Task: estimate the r²SCAN on r²SCAN+rVV10 geometries result for a free-standing Hf0.5Zr0.5O2 slab (parent phase: monoclinic P21/c, orientation: (111), cation layers: 6) (alternate Hf and Zr planes, no passivation, 2 Gd for Hf and 1 V_O per 49 Å² of cell area, dopants in the innermost layers) (remark: not checked against measurements).
Answer: ΔE_sol (host + bixbyite Gd2O3 → doped host + monoclinic HfO2) 0.671 eV per Gd and absolute change on doping in the vacuum-level difference between the two faces 0.25 eV

Q: What does r²SCAN with HSE06 band edges give for substitutional chromium on the boron site (CrB) in Al7BN8 in Cm (alloy with an ordered atomic arrangement) (remark: less sure for a partly filled d or f shell; a charge may not be stable; an unsure finite-size correction; the host's gap may be too narrow; this method missed its lab check)?
A: The (3+/2+) charge transition level above the VBM is 0.06 eV and the (3+/2+) charge transition level below the CBM is 5.02 eV.

Task: estimate the r2SCAN meta-GGA result for a Zn atom (bonded to 4 O at 1.87 to 2.23 Å) in amorphous In-Zn-O with In:Zn = 1:2 (quenched structure 7, no defects) (remark: such values missed their lab check; a learned potential made the glass; the sign means little, as η is near 1).
Answer: ⁶⁷Zn quadrupole coupling constant (C_Q) -31.9 MHz and asymmetry parameter of the nuclear quadrupole interaction 0.91

Q: What does rev-vdW-DF2 give for the decomposition of AlI3* to AlI2* + I* over aluminum-terminated Al3Ta(110) with preadsorbed bromine (7.2 atoms/nm²) (supercell area of 1.4 nm²) (remark: the layer has a lower arrangement that the search missed; the surface itself rearranges; counts from the reactant's rearranged layer; may include a further rebuilding of the surface)?
A: The breaking Al-I bond distance at the TS is 3.04 Å, the absolute value of the transition-state imaginary frequency, frozen slab is 12 1/cm, the Bader charge on the adsorbate in the transition state (net) is 0.07 e and the ΔE_ZPE‡ for the forward reaction is -0.01 eV.

Task: estimate the HSE06 hybrid DFT result for interstitial phosphorus (P(i)) in cubic lanthanum oxide in Ia-3 (remark: a lower state may be missing; this method missed its lab check).
Answer: highest stable charge state 5 e and minimum stable charge q_min -3 e

Task: estimate the LC-ωPBE-D3(BJ)/SMD//B3LYP-D4 result for the aqueous oxidation of the Si-Si bond of Si(SiH3)F2-SiH3 (a cluster model of silicon) by HO2⁻ (4 further explicit waters, etchant at 1 mol/L, multistep oxidation) (remark: this method missed its lab check).
Answer: reactant-complex free energy at 25 °C, referenced to the free reactants 21.4 kJ mol⁻¹, Gibbs free energy of the intermediate (adduct) relative to the separated reactants at 25 °C -42.6 kJ mol⁻¹, Gibbs free energy change from the separate reactants to transition state 2 (Si–O bond formation, Si–Si and O–O bond rupture, H transfer) at 25 °C 6.8 kJ mol⁻¹ and ΔG of the product complex vs. separated reactants (25 °C) -583.3 kJ mol⁻¹

Q: What does r2SCAN meta-GGA give for Pd2Si (palladium silicide) in P-62m (Fe2P structure, under uniaxial tensile stress along [10-10])?
A: The E_strain at tensile strain ε = 1% is 0.5 meV/atom and the E_strain at tensile strain ε = 2.5% is 2.9 meV/atom.

Q: What does ωB97M-V//ωB97X-D3(BJ) give for the gas-phase abstraction Ru(cymene)(chd) + CH3 → Ru(cyclo[CH2CHCHCHCHCH])(cymene) + CH4 (chd: 1,3-cyclohexadiene, cymene: p-cymene) (remark: this method missed its lab check on activation energies)?
A: The ΔH‡(298 K) relative to separated reactants on the doublet surface is 31.8 kJ mol⁻¹.

Q: What does LAK on r²SCAN geometries give for a Ga atom (bonded to 5 O; 3.92 Å from the defect) at an O vacancy holding one H (charge +1; as H on metal; the missing O was bonded to 1 In and 2 Ga; nearest metals Ga at 1.9 Å, In at 2.1 Å, Ga at 2.4 Å, Zn at 2.8 Å and In at 3.6 Å) in amorphous oxide with a metal composition of In:Ga:Zn = 1:2:1 (remark: such values missed their lab check; a learned potential made the glass)?
A: The ⁷¹Ga C_Q is 19.9 MHz.

Task: estimate the binary-encounter-Bethe (BEB) theory on G0W0 levels//ωB97X-D3(BJ) result for gaseous RhH(PF3) (name: hydrido(trifluorophosphine)rhodium) (remark: not checked against measurements).
Answer: Maxwell-averaged electron ionisation rate coefficient ⟨σv⟩ at T_e = 2 eV 6.7e-16 m³/s, Maxwell-averaged electron ionisation rate coefficient ⟨σv⟩ at T_e = 3 eV 4.1e-15 m³/s, Maxwell-averaged electron ionisation rate coefficient ⟨σv⟩ at T_e = 5 eV 2.1e-14 m³/s and Maxwell-averaged electron ionisation rate coefficient ⟨σv⟩ at T_e = 10 eV 9.6e-14 m³/s

Task: estimate the DD-RSH-CAM result for Al on Ge's site in rutile GeO2 in P42/mnm (remark: a charge may not be stable; the host's gap may be too wide; this method missed its lab check).
Answer: (+/0) charge transition level above the VBM 1.24 eV and (+/0) charge transition level below the CBM 3.95 eV

Task: estimate the DD-PBE0 on HSE06 geometries result for the lanthanum-lanthanum pair (LaHf–LaHf) in hafnon (hafnium silicate) (charge 0, spin 1, about C1 symmetry, nucleus: Si with 4 O at 1.59 to 1.65 Å, 1.65 Å from the atom with the most spin) (remark: the defect's images may have set the spin's place; the isotropic part lacks core polarization).
Answer: Fermi-contact hyperfine coupling a for silicon-29 12.9 MHz and axial component b of the ²⁹Si hyperfine tensor (A∥ = a + 2b) -0.48 MHz

Q: What does RPBE//rev-vdW-DF2 give for atomic H adsorbed on Al-terminated RuAl(100) precovered with 1.9 dmbd per nm² (1.61 nm² cell, dmbd: 2,3-dimethylbutadiene) (remark: the same calculation in rev-vdW-DF2 missed its lab check on clean surfaces)?
A: The ΔE_f (vs. H2(g)) is -0.12 eV.

Task: estimate the rev-vdW-DF2 result for subsurface H (interstitial) at stepped Ir(211) (weakest-bound of 11 H_ads per cell (15.1 nm⁻²) taken to its lowest-energy site with depth between 2.15 and 4.3 Å, the rest remaining H_ads).
Answer: wavenumber ν̃ of the lowest of three localised hydrogen vibrations in a static lattice 477 1/cm, frequency ν of the second stiffest of the three localized H modes with the host held fixed 527 1/cm and highest of three vibrational eigenfrequencies with only the H atom free to move 605 1/cm

Task: estimate the harmonic transition-state theory on RPBE//rev-vdW-DF2 result for Si2Cl6* → 2 SiCl3* on Si-terminated NiSi2(111) with 15.6 nm⁻² of preadsorbed Ni (supercell area of 1.15 nm²) (remark: only an estimate, as no saddle converged; further bonds break past the saddle).
Answer: log10 of the reverse rate coefficient in s⁻¹ per surface site at 300 °C, for unit coverages of the reacting species -5.4 and log10 of the fraction of gas-phase collisions with the surface that lead to reaction at 300 °C -9.3

Q: What does PBE0-D3(BJ)/SMD//B3LYP-D4 give for the aqueous cleavage of the Ge-O bond of Ge(OH)3-OSiH3 (a cluster model of SiGe's oxide) by OH⁻ (4 further explicit waters, etchant at 1 mol/L, associative path) (remark: this method missed its lab check; in ωB97M-V/SMD it lies below a neighboring minimum, so is no barrier from that side)?
A: The Gibbs free energy of the second transition state (H transfer) relative to the separated reactants at 25 °C is 9.7 kJ mol⁻¹.